Relaxed structures from a DFT study of Ag on Ge's site at the 90° Shockley partial in Ge (Fd-3m)

They can include metastable forms and reference structures, such as a clean host or a free molecule. Learned potentials proposed many of the starting structures, and made any amorphous part.

The defect in the dipole's cell (AgGe575, net moment 1 μB), relaxed in r2SCAN:
576
Lattice="19.6666 -19.7399 -0.006 21.9507 19.7399 -0.0039 0 0 16.0607" pbc="T T T"
Ge 17.175 -13.563 0.042
Ge 24.102 -13.56 0.038
Ge 19.489 -12.741 0.033
Ge 26.37 -12.69 0.029
Ge 12.453 -10.278 0.032
Ge 14.793 -9.447 -0.004
Ge 10.131 -6.038 0.047
Ge 34.403 6.956 0.046
Ge 27.414 9.459 -0.003
Ge 29.753 10.294 0.029
Ge 15.819 12.724 0.004
Ge 22.708 12.746 0.03
Ge 18.091 13.575 0.026
Ge 25.021 13.568 0.042
Ge 21.932 -16.856 0.094
Ge 17.274 -16.026 0.082
Ge 7.799 -6.942 0.051
Ge 10.119 -3.515 0.069
Ge 33.159 -2.994 0.079
Ge 5.271 -2.867 0.109
Ge 39.56 -0.417 0.146
Ge 36.911 2.879 0.09
Ge 9.04 3.03 0.114
Ge 32.063 3.551 0.085
Ge 4.536 3.728 0.097
Ge 32.064 6.069 0.054
Ge 17.979 16.031 0.075
Ge 24.915 16.029 0.084
Ge 20.254 16.868 0.08
Ge 2.577 0.423 0.191
Ge 37.164 0.408 0.183
Ge 4.934 -0.408 0.262
Ge 9.488 0.652 0.545
Ge 32.676 -0.635 0.62
Ge 11.866 0.668 1.489
Ge 30.315 -0.655 1.575
Ge 16.453 -0.413 1.764
Ge 23.389 -0.407 1.846
Ge 18.817 0.413 1.829
Ge 25.74 0.426 1.804
Ge 29.775 -10.227 1.938
Ge 32.087 -7.095 1.937
Ge 25.224 -6.994 1.945
Ge 20.663 -6.163 1.944
Ge 27.524 -6.192 1.923
Ge 27.579 -3.755 1.893
Ge 20.774 -3.7 1.905
Ge 13.731 -3.626 1.897
Ge 29.886 -3.044 1.88
Ge 16.135 -2.862 1.892
Ge 23.106 -2.86 1.898
Ge 19.104 2.866 1.888
Ge 26.069 2.876 1.907
Ge 12.308 3.05 1.862
Ge 21.437 3.707 1.902
Ge 28.467 3.652 1.923
Ge 14.621 3.756 1.876
Ge 14.678 6.196 1.917
Ge 21.545 6.17 1.94
Ge 16.978 7.003 1.935
Ge 10.12 7.1 1.937
Ge 12.433 10.233 1.944
Ge 20.656 -13.565 2.047
Ge 15.992 -12.744 2.046
Ge 22.95 -12.735 2.038
Ge 15.969 -10.27 2.008
Ge 22.913 -10.279 1.994
Ge 18.298 -9.454 1.995
Ge 11.287 -9.418 2.042
Ge 25.204 -9.438 1.983
Ge 18.333 -6.988 1.953
Ge 11.303 -6.908 2.043
Ge 34.354 -6.237 2.024
Ge 13.663 -6.112 1.957
Ge 28.54 6.134 1.97
Ge 7.849 6.256 2.047
Ge 30.897 6.936 2.049
Ge 23.876 6.996 1.953
Ge 30.916 9.443 2.044
Ge 16.995 9.452 1.97
Ge 23.908 9.462 1.992
Ge 19.288 10.288 1.987
Ge 26.237 10.282 2.008
Ge 19.246 12.745 2.027
Ge 26.212 12.755 2.044
Ge 21.539 13.573 2.04
Ge 18.469 -16.85 2.095
Ge 20.762 -16.022 2.091
Ge 13.666 -13.582 2.062
Ge 6.586 -6.143 2.063
Ge 34.287 -3.802 2.075
Ge 6.505 -3.668 2.101
Ge 36.512 -2.882 2.097
Ge 8.825 -2.766 2.115
Ge 33.375 2.786 2.118
Ge 5.686 2.896 2.115
Ge 35.694 3.683 2.092
Ge 7.909 3.825 2.109
Ge 21.426 16.031 2.083
Ge 23.72 16.858 2.096
Ge 1.443 -0.42 2.177
Ge 40.696 0.422 2.154
Ge 36.144 -0.429 2.268
Ge 6.05 0.445 2.29
Ge 8.43 -0.324 2.481
Ge 33.773 0.349 2.516
Ge 12.933 -0.31 3.574
Ge 29.269 0.323 3.638
Ge 15.334 0.426 3.749
Ge 19.928 -0.418 3.85
Ge 26.875 -0.415 3.778
Ge 28.628 -9.446 3.948
Ge 28.63 -7.028 3.933
Ge 30.945 -6.324 3.931
Ge 24.114 -6.148 3.947
Ge 30.945 -3.922 3.903
Ge 17.282 -3.696 3.908
Ge 24.218 -3.689 3.909
Ge 19.642 -2.873 3.908
Ge 26.534 -2.863 3.89
Ge 12.56 -2.759 3.897
Ge 22.279 0.429 3.86
Ge 29.646 2.777 3.915
Ge 15.672 2.873 3.876
Ge 22.565 2.884 3.911
Ge 17.992 3.696 3.898
Ge 24.924 3.71 3.92
Ge 11.257 3.932 3.895
Ge 18.093 6.156 3.937
Ge 11.262 6.333 3.932
Ge 13.578 7.033 3.931
Ge 19.495 -12.736 4.049
Ge 26.37 -12.69 4.042
Ge 12.454 -10.278 4.048
Ge 19.462 -10.274 4.007
Ge 26.338 -10.257 3.994
Ge 14.793 -9.446 4.012
Ge 21.773 -9.446 3.996
Ge 14.824 -6.961 3.97
Ge 21.804 -6.986 3.957
Ge 17.178 -6.163 3.955
Ge 25.028 6.177 3.961
Ge 20.404 6.993 3.952
Ge 27.38 6.981 3.98
Ge 13.58 9.451 3.951
Ge 20.434 9.454 3.989
Ge 27.411 9.464 4.015
Ge 15.869 10.266 3.986
Ge 22.745 10.283 4.004
Ge 29.749 10.3 4.049
Ge 15.835 12.702 4.029
Ge 22.709 12.745 4.041
Ge 18.102 13.569 4.043
Ge 21.933 -16.856 4.105
Ge 17.287 -16.018 4.098
Ge 17.183 -13.557 4.058
Ge 24.103 -13.559 4.052
Ge 7.796 -6.937 4.069
Ge 10.13 -6.037 4.063
Ge 10.118 -3.514 4.084
Ge 33.165 -3.015 4.105
Ge 5.272 -2.868 4.12
Ge 36.93 2.882 4.111
Ge 9.038 3.028 4.129
Ge 32.087 3.534 4.09
Ge 4.536 3.728 4.11
Ge 32.074 6.057 4.064
Ge 34.407 6.957 4.062
Ge 25.021 13.568 4.055
Ge 18 16.022 4.095
Ge 24.916 16.029 4.096
Ge 20.27 16.865 4.103
Ge 39.625 -0.413 4.189
Ge 2.576 0.422 4.189
Ge 37.273 0.421 4.243
Ge 4.933 -0.408 4.266
Ge 32.719 -0.643 4.576
Ge 9.484 0.65 4.562
Ge 11.862 0.667 5.505
Ge 30.354 -0.656 5.554
Ge 16.454 -0.412 5.785
Ge 25.77 0.424 5.812
Ge 32.088 -7.09 5.948
Ge 27.53 -6.184 5.936
Ge 20.777 -3.698 5.92
Ge 27.59 -3.745 5.902
Ge 13.73 -3.625 5.914
Ge 29.903 -3.04 5.89
Ge 16.135 -2.861 5.91
Ge 23.109 -2.856 5.912
Ge 23.409 -0.404 5.858
Ge 18.817 0.416 5.853
Ge 19.102 2.87 5.907
Ge 26.079 2.875 5.919
Ge 12.306 3.048 5.878
Ge 28.48 3.643 5.929
Ge 21.436 3.709 5.924
Ge 14.62 3.754 5.893
Ge 14.679 6.193 5.935
Ge 15.971 -10.269 6.023
Ge 22.917 -10.274 6.009
Ge 29.775 -10.227 5.952
Ge 18.301 -9.452 6.01
Ge 25.208 -9.433 5.997
Ge 18.335 -6.986 5.968
Ge 25.23 -6.988 5.959
Ge 20.665 -6.161 5.959
Ge 34.362 -6.25 6.037
Ge 13.663 -6.111 5.973
Ge 28.545 6.128 5.98
Ge 21.543 6.172 5.96
Ge 16.981 6.992 5.95
Ge 23.873 6.998 5.974
Ge 10.119 7.099 5.951
Ge 17.003 9.436 5.985
Ge 23.906 9.464 6.011
Ge 12.432 10.236 5.955
Ge 19.293 10.281 6.002
Ge 26.235 10.283 6.027
Ge 19.256 12.736 6.041
Ge 18.484 -16.845 6.111
Ge 20.773 -16.016 6.107
Ge 13.671 -13.584 6.077
Ge 20.664 -13.559 6.062
Ge 15.995 -12.742 6.06
Ge 22.956 -12.73 6.053
Ge 11.288 -9.417 6.056
Ge 11.303 -6.907 6.058
Ge 6.583 -6.139 6.08
Ge 34.302 -3.818 6.092
Ge 6.501 -3.665 6.118
Ge 36.524 -2.888 6.108
Ge 8.822 -2.765 6.131
Ge 33.386 2.773 6.13
Ge 5.683 2.896 6.13
Ge 35.703 3.681 6.108
Ge 7.906 3.824 6.124
Ge 7.848 6.255 6.062
Ge 30.903 6.929 6.058
Ge 30.918 9.439 6.055
Ge 26.209 12.757 6.061
Ge 21.548 13.568 6.055
Ge 21.441 16.024 6.099
Ge 23.731 16.856 6.112
Ge 1.484 -0.418 6.197
Ge 40.765 0.433 6.175
Ge 36.173 -0.432 6.274
Ge 6.037 0.443 6.305
Ge 8.422 -0.324 6.496
Ge 33.796 0.33 6.491
Ge 12.929 -0.309 7.589
Ge 29.314 0.324 7.646
Ge 26.911 -0.415 7.787
Ge 15.329 0.426 7.764
Ge 28.634 -7.024 7.945
Ge 30.948 -6.318 7.944
Ge 30.96 -3.915 7.916
Ge 17.286 -3.695 7.924
Ge 24.224 -3.685 7.921
Ge 19.648 -2.87 7.925
Ge 26.542 -2.859 7.901
Ge 12.558 -2.759 7.912
Ge 19.947 -0.416 7.868
Ge 22.309 0.426 7.881
Ge 29.662 2.78 7.924
Ge 15.671 2.872 7.893
Ge 22.575 2.883 7.928
Ge 17.989 3.698 7.918
Ge 24.937 3.704 7.937
Ge 11.256 3.932 7.91
Ge 11.261 6.334 7.947
Ge 13.575 7.037 7.946
Ge 19.465 -10.271 8.022
Ge 26.339 -10.255 8.009
Ge 14.795 -9.445 8.026
Ge 21.775 -9.444 8.011
Ge 28.629 -9.443 7.961
Ge 14.826 -6.96 7.985
Ge 21.808 -6.983 7.971
Ge 17.18 -6.162 7.97
Ge 24.118 -6.144 7.961
Ge 18.092 6.158 7.958
Ge 25.033 6.172 7.977
Ge 20.403 6.996 7.971
Ge 27.386 6.972 7.994
Ge 13.577 9.458 7.966
Ge 20.433 9.456 8.009
Ge 27.414 9.458 8.03
Ge 15.873 10.252 7.996
Ge 22.744 10.284 8.023
Ge 15.846 12.682 8.035
Ge 21.933 -16.855 8.125
Ge 17.296 -16.014 8.112
Ge 17.189 -13.553 8.073
Ge 24.103 -13.558 8.068
Ge 19.5 -12.733 8.064
Ge 26.37 -12.689 8.058
Ge 12.456 -10.277 8.062
Ge 7.796 -6.938 8.082
Ge 10.129 -6.036 8.077
Ge 10.117 -3.514 8.1
Ge 33.187 -3.025 8.113
Ge 5.271 -2.866 8.141
Ge 36.945 2.882 8.123
Ge 9.037 3.029 8.144
Ge 32.099 3.535 8.1
Ge 4.536 3.729 8.128
Ge 32.079 6.057 8.074
Ge 34.411 6.958 8.075
Ge 29.751 10.299 8.06
Ge 22.709 12.747 8.062
Ge 18.109 13.56 8.052
Ge 25.02 13.569 8.075
Ge 18.012 16.01 8.103
Ge 24.915 16.031 8.117
Ge 20.279 16.861 8.112
Ge 39.665 -0.414 8.181
Ge 2.576 0.423 8.224
Ge 37.336 0.427 8.22
Ge 4.932 -0.407 8.295
Ge 32.795 -0.643 8.58
Ge 9.481 0.651 8.576
Ge 11.859 0.668 9.52
Ge 30.424 -0.653 9.563
Ge 16.453 -0.412 9.796
Ge 25.831 0.415 9.843
Ge 27.531 -6.182 9.948
Ge 20.785 -3.696 9.936
Ge 27.596 -3.742 9.91
Ge 13.73 -3.625 9.928
Ge 29.906 -3.027 9.898
Ge 16.134 -2.861 9.924
Ge 23.121 -2.856 9.93
Ge 23.448 -0.407 9.883
Ge 18.815 0.415 9.862
Ge 19.104 2.868 9.921
Ge 26.097 2.871 9.939
Ge 12.305 3.05 9.893
Ge 21.438 3.709 9.936
Ge 14.619 3.756 9.907
Ge 14.677 6.197 9.949
Ge 15.973 -10.267 10.037
Ge 22.917 -10.276 10.024
Ge 29.774 -10.224 9.967
Ge 18.302 -9.451 10.025
Ge 25.208 -9.433 10.012
Ge 32.085 -7.077 9.967
Ge 18.338 -6.985 9.983
Ge 25.231 -6.988 9.972
Ge 34.373 -6.276 10.039
Ge 20.669 -6.159 9.975
Ge 13.663 -6.111 9.988
Ge 28.5 3.63 9.951
Ge 28.553 6.12 9.997
Ge 21.545 6.172 9.974
Ge 16.978 7 9.971
Ge 23.875 6.997 9.987
Ge 10.119 7.101 9.967
Ge 16.998 9.447 10.009
Ge 23.907 9.463 10.025
Ge 12.429 10.244 9.972
Ge 19.29 10.286 10.021
Ge 26.236 10.282 10.04
Ge 18.475 -16.85 10.131
Ge 20.767 -16.02 10.125
Ge 13.674 -13.583 10.089
Ge 20.66 -13.562 10.079
Ge 15.998 -12.742 10.074
Ge 22.954 -12.732 10.07
Ge 11.289 -9.416 10.069
Ge 11.303 -6.906 10.072
Ge 6.584 -6.142 10.096
Ge 34.305 -3.853 10.1
Ge 6.503 -3.667 10.135
Ge 36.526 -2.901 10.102
Ge 8.823 -2.766 10.147
Ge 33.41 2.728 10.112
Ge 5.685 2.897 10.147
Ge 35.704 3.679 10.116
Ge 7.907 3.826 10.14
Ge 7.848 6.257 10.077
Ge 30.906 6.934 10.066
Ge 30.919 9.441 10.066
Ge 19.249 12.742 10.063
Ge 26.21 12.756 10.077
Ge 21.542 13.572 10.075
Ge 21.432 16.029 10.12
Ge 23.724 16.859 10.133
Ge 1.459 -0.418 10.228
Ge 36.249 -0.437 10.22
Ge 40.723 0.423 10.214
Ge 6.045 0.445 10.326
Ge 8.426 -0.323 10.514
Ge 33.927 0.284 10.492
Ge 12.93 -0.309 11.603
Ge 29.451 0.298 11.72
Ge 26.985 -0.439 11.826
Ge 15.33 0.427 11.777
Ge 30.962 -3.881 11.932
Ge 17.286 -3.695 11.937
Ge 24.233 -3.688 11.939
Ge 19.648 -2.871 11.937
Ge 26.56 -2.873 11.924
Ge 12.559 -2.759 11.927
Ge 19.94 -0.417 11.874
Ge 22.298 0.427 11.879
Ge 29.692 2.774 11.95
Ge 15.671 2.873 11.906
Ge 22.575 2.882 11.939
Ge 17.99 3.698 11.931
Ge 24.936 3.705 11.945
Ge 11.257 3.934 11.926
Ge 19.461 -10.275 12.037
Ge 26.338 -10.254 12.024
Ge 14.797 -9.443 12.04
Ge 21.774 -9.447 12.027
Ge 28.629 -9.44 11.976
Ge 14.827 -6.959 11.999
Ge 21.808 -6.985 11.986
Ge 28.631 -7.019 11.96
Ge 30.941 -6.294 11.961
Ge 17.181 -6.162 11.985
Ge 24.121 -6.148 11.978
Ge 33.167 -2.932 12.023
Ge 18.092 6.158 11.973
Ge 25.033 6.173 11.989
Ge 11.26 6.336 11.963
Ge 13.575 7.039 11.961
Ge 20.403 6.996 11.985
Ge 27.387 6.974 12.004
Ge 13.575 9.46 11.98
Ge 20.433 9.457 12.025
Ge 27.415 9.459 12.043
Ge 15.866 10.269 12.023
Ge 22.744 10.284 12.037
Ge 21.933 -16.855 12.142
Ge 17.279 -16.026 12.13
Ge 17.179 -13.562 12.089
Ge 24.103 -13.558 12.084
Ge 19.492 -12.739 12.08
Ge 26.37 -12.689 12.073
Ge 12.458 -10.272 12.075
Ge 7.798 -6.941 12.098
Ge 10.13 -6.037 12.093
Ge 10.118 -3.514 12.115
Ge 36.919 2.869 12.137
Ge 32.117 3.546 12.077
Ge 4.537 3.728 12.144
Ge 32.086 6.064 12.075
Ge 34.412 6.966 12.084
Ge 29.753 10.295 12.075
Ge 15.829 12.708 12.069
Ge 22.708 12.746 12.077
Ge 18.098 13.572 12.077
Ge 25.02 13.568 12.089
Ge 17.99 16.026 12.121
Ge 24.915 16.03 12.133
Ge 20.263 16.864 12.136
Ge 5.271 -2.867 12.156
Ge 39.602 -0.416 12.236
Ge 2.576 0.423 12.24
Ge 9.038 3.03 12.16
Ge 4.933 -0.408 12.309
Ge 37.232 0.4 12.278
Ag 32.54 -0.479 12.44
Ge 9.485 0.652 12.592
Ge 11.862 0.669 13.535
Ge 30.393 -0.646 13.804
Ge 16.453 -0.412 13.809
Ge 25.796 0.416 13.825
Ge 27.597 -3.759 13.942
Ge 20.78 -3.7 13.948
Ge 13.731 -3.626 13.943
Ge 29.903 -3.035 13.944
Ge 16.135 -2.861 13.938
Ge 23.116 -2.86 13.94
Ge 23.423 -0.408 13.876
Ge 18.816 0.415 13.874
Ge 19.104 2.868 13.934
Ge 26.09 2.869 13.945
Ge 12.307 3.05 13.908
Ge 21.438 3.709 13.948
Ge 14.62 3.756 13.922
Ge 22.914 -10.279 14.04
Ge 29.772 -10.222 13.982
Ge 18.298 -9.456 14.04
Ge 25.205 -9.439 14.029
Ge 32.075 -7.079 13.973
Ge 18.334 -6.989 13.998
Ge 25.227 -6.995 13.991
Ge 20.666 -6.163 13.989
Ge 27.526 -6.194 13.97
Ge 13.663 -6.112 14.002
Ge 28.492 3.64 13.952
Ge 28.55 6.125 14.007
Ge 14.678 6.197 13.963
Ge 21.545 6.171 13.988
Ge 16.979 7 13.985
Ge 23.876 6.997 14
Ge 10.119 7.103 13.982
Ge 16.997 9.447 14.024
Ge 23.907 9.463 14.039
Ge 12.428 10.243 13.984
Ge 19.289 10.288 14.036
Ge 18.472 -16.849 14.145
Ge 20.765 -16.02 14.14
Ge 13.657 -13.586 14.103
Ge 20.658 -13.564 14.094
Ge 15.987 -12.749 14.09
Ge 22.951 -12.734 14.085
Ge 15.967 -10.272 14.053
Ge 11.289 -9.418 14.085
Ge 11.304 -6.908 14.088
Ge 34.332 -6.206 14.056
Ge 6.585 -6.142 14.111
Ge 34.243 -3.752 14.065
Ge 6.504 -3.667 14.149
Ge 36.487 -2.885 14.127
Ge 35.686 3.673 14.132
Ge 7.848 6.257 14.093
Ge 30.909 6.924 14.079
Ge 30.92 9.434 14.082
Ge 26.237 10.282 14.054
Ge 19.247 12.745 14.078
Ge 26.211 12.755 14.091
Ge 21.541 13.57 14.09
Ge 21.429 16.027 14.133
Ge 23.721 16.857 14.147
Ge 8.824 -2.766 14.162
Ge 1.46 -0.42 14.241
Ge 40.726 0.427 14.225
Ge 33.337 2.823 14.16
Ge 5.686 2.897 14.162
Ge 7.908 3.825 14.156
Ge 35.985 -0.451 14.255
Ge 6.045 0.445 14.34
Ge 8.427 -0.323 14.529
Ge 33.533 0.382 14.572
Ge 12.932 -0.31 15.618
Ge 29.212 0.339 15.736
Ge 26.842 -0.427 15.844
Ge 15.331 0.426 15.791
Ge 26.533 -2.877 15.937
Ge 12.56 -2.759 15.942
Ge 19.938 -0.419 15.886
Ge 22.295 0.426 15.891
Ge 15.672 2.873 15.921
Ge 17.991 3.697 15.945
Ge 11.258 3.934 15.941
Ge 26.338 -10.257 16.041
Ge 21.77 -9.45 16.042
Ge 28.628 -9.445 15.995
Ge 14.825 -6.961 16.015
Ge 21.802 -6.99 16.003
Ge 28.631 -7.027 15.981
Ge 30.947 -6.327 15.984
Ge 17.179 -6.164 16
Ge 24.112 -6.152 15.993
Ge 30.947 -3.928 15.962
Ge 17.285 -3.696 15.952
Ge 24.215 -3.694 15.955
Ge 19.646 -2.873 15.951
Ge 29.629 2.786 15.973
Ge 22.573 2.882 15.951
Ge 24.933 3.705 15.956
Ge 18.093 6.157 15.986
Ge 25.033 6.173 16.002
Ge 11.261 6.336 15.977
Ge 13.576 7.039 15.975
Ge 20.404 6.995 15.999
Ge 27.386 6.975 16.019
Ge 13.575 9.46 15.993
Ge 20.433 9.457 16.037
Ge 15.86 10.281 16.027
Ge 19.458 -10.278 16.053
Ge 22.744 10.284 16.051
